First-principles data

We ran DFT-PBEsol on YCa2CP (P4/mmm) and found that its volume is 21.6 Å³ per atom.